Simulation summary

At the PBE0@PBE level, the (001) ordered Hf0.5Zr0.5O2 surface (space group P21) (10.4 Å film) shows an electron affinity of 1.0 eV.